With rev-vdW-DF2, we obtain for CH3OH* dissociation to CH2OH* + H* on C2H5/Ru(10-15) with 5.9 C2H5 species/nm² (slab area 1.35 × 10⁻¹⁴ cm² per cell) (remark: this method missed its lab check on clean surfaces' barriers; the layer rearranges into a higher form than its reference, and a lower one may exist; the layer rearranges into a lower form than its reference; the layer has a lower arrangement that the search missed; the barrier may be too high, as the path starts above the reactants' lowest state; the search may have missed a lower arrangement of the layer) an E_a of the reverse step, with the products adsorbed apart as the reference of 1.11 eV.

With rev-vdW-DF2, we obtain for the reaction N2H4* → NH2NH* + H* on Mo(321) precovered with 10.8 F per nm² (1.11 nm² cell) (remark: this method missed its lab check on clean surfaces' barriers) an E_a of the reverse step, with the products adsorbed apart as the reference of 1.17 eV and an E_TS(covered) − E_TS(clean), both relative to the gas phase of 0.71 eV.

Calculations on the reaction SiH2I2* → SiHI2* + H* on Si-terminated NbSi2(10-12) precovered with 5.2 I per nm² (1.53 nm² cell) with RPBE//rev-vdW-DF2 (remark: the surface itself rearranges) yield an E_a of the reverse step, with the products adsorbed apart as the reference of 0.88 eV.

Calculations on the reaction CHC* → C2* + H* on Al/Rh-terminated RhAl(110) precovered with 15.8 Al per nm² (1.01 nm² cell) with rev-vdW-DF2 (remark: this method missed its lab check on clean surfaces' barriers; the surface itself rearranges) yield an E_a of the reverse step, with the products adsorbed apart as the reference of 0.87 eV and an E_TS(covered) − E_TS(clean), both relative to the gas phase of 0.70 eV.

Calculations on SiHCl3* → SiHCl2* + Cl* on the Si-terminated MnP-type RhSi(011) surface (b < a < c setting) with 12.6 Si nm⁻² preadsorbed (slab area 1.58 × 10⁻¹⁴ cm² per cell) with r2SCAN+rVV10//rev-vdW-DF2 (remark: the same calculation in rev-vdW-DF2 missed its lab check on clean surfaces' barriers; the surface itself rearranges; the search may have missed a lower arrangement of the layer; the saddle is mainly another motion than the bond's breaking) yield an E_a of the reverse step, with the products adsorbed apart as the reference of 1.34 eV.

With RPBE//rev-vdW-DF2, we obtain for the elementary step Si2H6(ads) → SiH3SiH2(ads) + H(ads) on CsCl-structured RuSi(110) terminated by both Ru and Si, at PF3 precoverage of 3.1 nm⁻² (slab area 0.97 × 10⁻¹⁴ cm² per cell) (remark: an adsorbate has partly split) an E_a of the reverse step, with the products adsorbed apart as the reference of 0.88 eV.

Calculations on the reaction SiH2Cl2* → SiH2Cl* + Cl* on Ni/Si-terminated NiSi(111) precovered with 1.9 (EtCp) per nm² (1.54 nm² cell) with optB88-vdW//rev-vdW-DF2 (remark: the same calculation in rev-vdW-DF2 missed its lab check on clean surfaces' barriers; only an estimate, as no saddle converged) yield an E_a of the reverse step, with the products adsorbed apart as the reference of 1.63 eV.

Calculations on SiH3CH3* → CH3* + SiH3* on Co-precovered, Si-terminated CoSi2(111) (5.4 Co/nm²) (slab area 1.12 × 10⁻¹⁴ cm² per cell) with r2SCAN+rVV10//rev-vdW-DF2 (remark: the same calculation in rev-vdW-DF2 missed its lab check on clean surfaces' barriers; may include the slab's own magnetism; the program warned about an electronic state; only an estimate, as no saddle converged) yield an E_a of the reverse step, with the products adsorbed apart as the reference of 1.27 eV.

With r2SCAN+rVV10//rev-vdW-DF2, we obtain for the reaction SiH2Cl2* → SiH2Cl* + Cl* on Si-terminated IrSi(011) (axes b < a < c) precovered with 7.6 Si per nm² (1.57 nm² cell) (remark: the same calculation in rev-vdW-DF2 missed its lab check on clean surfaces' barriers; the surface itself rearranges) an E_a of the reverse step, with the products adsorbed apart as the reference of 1.63 eV.

With optB88-vdW//rev-vdW-DF2, we obtain for the reaction SiH4* + F* → SiH3* + HF* on Si-terminated TaSi2(10-12) precovered with 15.7 F per nm² (1.53 nm² cell) (remark: the same calculation in rev-vdW-DF2 missed its lab check on clean surfaces' barriers; the surface itself rearranges; the layer rearranges into a lower form than its reference; the layer has a lower arrangement that the search missed; the search may have missed a lower arrangement of the layer; may include a further rebuilding of the surface; a lower path, on which other bonds change too, may exist) an E_a of the reverse step, with the products adsorbed apart as the reference of 1.43 eV.

Calculations on the reaction Si2H6* → 2 SiH3* on Co/Si-terminated CoSi(100) precovered with 1.9 (Cp) per nm² (slab area 1.56 × 10⁻¹⁴ cm² per cell) with r2SCAN+rVV10//rev-vdW-DF2 (remark: the same calculation in rev-vdW-DF2 missed its lab check on clean surfaces' barriers; the slab's lower magnetic state isn't used) yield an E_a of the reverse step, with the products adsorbed apart as the reference of 1.03 eV and an E_TS relative to the gas-phase reactant of -2.09 eV.

Calculations on HCHO* → HCO* + H* on Ir(111) precovered with 7.8 Cl/nm² (slab area 1.03 × 10⁻¹⁴ cm² per cell) with rev-vdW-DF2 (remark: this method missed its lab check on clean surfaces' barriers; the layer rearranges into a higher form than its reference, and a lower one may exist; the search may have missed a lower arrangement of the layer) yield an E_a of the reverse step, with the products adsorbed apart as the reference of 0.61 eV.

With RPBE//rev-vdW-DF2, we obtain for the reaction SiH4* + I* → SiH3* + HI* on Si-terminated Mo3Si(110) precovered with 5.9 I per nm² (slab area 1.35 × 10⁻¹⁴ cm² per cell) (remark: an adsorbed state may be short-lived) an E_a of the reverse step, with the products adsorbed apart as the reference of 1.36 eV.

Calculations on the reaction Si3H8* → SiH3SiHSiH3* + H* on Ni-terminated δ-Ni2Si(100) (axes b < a < c) precovered with 5.7 CO per nm² (slab area 1.05 × 10⁻¹⁴ cm² per cell) with r2SCAN+rVV10//rev-vdW-DF2 (remark: the same calculation in rev-vdW-DF2 missed its lab check on clean surfaces' barriers; the layer rearranges into a higher form than its reference, and a lower one may exist; an adsorbate has partly split) yield an E_a of the reverse step, with the products adsorbed apart as the reference of 1.18 eV.

Calculations on Si3H8* → SiH3SiHSiH3* + H* on the Si-terminated tetragonal WSi2(112) surface with 4.0 N(CH3)2/nm² preadsorbed (slab area 1.24 × 10⁻¹⁴ cm² per cell) with RPBE//rev-vdW-DF2 yield an E_a of the reverse step, with the products adsorbed apart as the reference of 1.44 eV and an E_TS relative to the gas-phase reactant of 2.57 eV.

Calculations on the reaction C2H4* → 2 CH2* on Si-terminated PtSi(011) (axes b < a < c) precovered with 15.8 Si per nm² (slab area 1.58 × 10⁻¹⁴ cm² per cell) with RPBE//rev-vdW-DF2 (remark: the barrier may be too high, as the path starts above the reactants' lowest state; the surface itself rearranges; the search may have missed a lower arrangement of the layer) yield an E_a of the reverse step, with the products adsorbed apart as the reference of 2.17 eV, an E_TS relative to the gas-phase reactant of 1.24 eV and an E_TS(covered) − E_TS(clean), both relative to the gas phase of 0.22 eV.

Calculations on TaF* decomposition into Ta* and F* on the Al-terminated (110) surface of Al3Ta precovered with 9.3 C atoms per nm² (slab area 1.4 × 10⁻¹⁴ cm² per cell) with RPBE//rev-vdW-DF2 (remark: the surface itself rearranges; the layer rearranges into a lower form than its reference; the layer has a lower arrangement that the search missed; the barrier may be too high, as the path starts above the reactants' lowest state; the saddle has no imaginary mode on a rigid slab; counts from the reactant's rearranged layer; the top may be too high, as its layer is in a higher form than the reactant's; the search may have missed a lower arrangement of the layer; may include a further rebuilding of the surface; the barrier may be too low, as DFT didn't follow the whole path) yield an E_a of the reverse step, with the products adsorbed apart as the reference of 2.36 eV.

With r2SCAN+rVV10//rev-vdW-DF2, we obtain for the reaction H2* → 2 H* on Al/Co-terminated CoAl(110) precovered with 7.7 CH3 per nm² (0.91 nm² cell) (remark: the same calculation in rev-vdW-DF2 missed its lab check on clean surfaces' barriers; the slab's lower magnetic state isn't used) an E_a of the reverse step, with the products adsorbed apart as the reference of 2.32 eV and an E_TS relative to the gas-phase reactant of 1.08 eV.

Calculations on the reaction SiH2I2* → SiHI2* + H* on Si-terminated NiSi2(111) precovered with 15.6 Ni per nm² (1.15 nm² cell) with rev-vdW-DF2 (remark: this method missed its lab check on clean surfaces' barriers) yield an E_a of the reverse step, with the products adsorbed apart as the reference of 0.03 eV and an E_TS relative to the gas-phase reactant of -2.58 eV.

Calculations on the reaction AlH(CH3)2* → AlH(CH3)* + CH3* on Al-terminated RuAl(100) precovered with 22.3 Ru per nm² (1.07 nm² cell) with RPBE//rev-vdW-DF2 (remark: a bond is so stretched that an adsorbate may be little more than its pieces; the program warned about an electronic state; the surface itself rearranges; the layer rearranges into a lower form than its reference; the layer has a lower arrangement that the search missed; the layer is metastable; further bonds break past the saddle) yield an E_a of the reverse step, with the products adsorbed apart as the reference of 0.59 eV.

Calculations on the reaction Si2H6* → 2 SiH3* on Si-terminated tetragonal MoSi2(112) precovered with 16.9 F per nm² (slab area 1.24 × 10⁻¹⁴ cm² per cell) with r2SCAN+rVV10//rev-vdW-DF2 (remark: the same calculation in rev-vdW-DF2 missed its lab check on clean surfaces' barriers; the surface itself rearranges; the layer rearranges into a higher form than its reference, and a lower one may exist; the layer has a lower arrangement that the search missed; may include a further rebuilding of the surface; only an estimate, as no saddle converged) yield an E_a of the reverse step, with the products adsorbed apart as the reference of 3.54 eV.